crystal & space group & case & method & remark & result \\
\hline
CdHfF$_6$ & Fm$\bar{3}$m & - & DFT-HSE06 & - & calculated smallest direct gap 8.349 eV \\
Co2B2O5 & P-1 & Cd substituting for Co (site 2 of 2), 1 in 8 & DFT-HSE06 & - & calculated widest DOS gap near the Fermi level E$_F$ 4.356 eV; calculated highest occupied to lowest unoccupied eigenvalue gap 4.356 eV; M$_{tot}$ per cell 21 μ_B; largest local spin magnetic moment μ$_{spin}$ 2.718 μ_B \\
La$_3$IrPt & C2/m & copper at the platinum position ($\mathrm{Cu_{Pt}}$), 1/6 substitution & DFT-PBEsol & - & ΔE$_{sub}$ 2.19 eV \\
Co$_4$Cu & - & slab model of the (110) surface, approximately 12 Å thick, {210} in cubic notation, with ruthenium replacing the outermost cobalt & DFT-r2SCAN & - & WF 4.22 eV \\
La3RuSn & P21/m & - & vdW-DF-C09 & doubtful: it includes the strain energy of another functional's geometry & formation energy per atom -0.47 eV atom⁻¹ \\
Au$_3$NbTe$_4$ & P$\bar{4}$3m & lead at the gold position ($\mathrm{Pb_{Au}}$), 1/12 substitution & mBEEF & - & ΔE$_{sub}$ 1.89 eV \\
(100) yttrium orthotantalate surface & Pmn2$_1$ & thickness t = 10.6 Å & DFT-PBEsol & doubtful: the cells may differ in a second way, such as a distortion that only some of them made, so their differences needn't come from the stated change & surface energy 0.84 J/m² \\
(11$\bar{2}$0) Ni$_3$AuSn$_6$ surface & R$\bar{3}$m & thickness t = 4.3 Å & r²SCAN+rVV10 & - & WF 4.48 eV \\
(100) Na$_2$CdGeO$_4$ surface & I$\bar{4}$ & thickness t = 12.8 Å & DFT-HSE06 & - & calculated smallest direct gap 3.117 eV \\
Cd$_4$HgS$_4$Se & P1 & indium at the cadmium position ($\mathrm{In_{Cd}}$) (site 1 of 4), 1/12 substitution & DFT-HSE06 & - & calculated widest DOS gap near the Fermi level E$_F$ 1.224 eV; calculated highest occupied to lowest unoccupied eigenvalue gap 0.000 eV \\
(100) Hf$_6$FeNi surface & I4/mmm & thickness t = 11.2 Å & vdW-DF3-opt1 & - & density of states within about 0.2 eV of the Fermi energy 1.031 states/eV per atom \\
IrBiS & Pca2$_1$ & - & HISS+SOC & - & electron effective mass m* 0.74 m_0 \\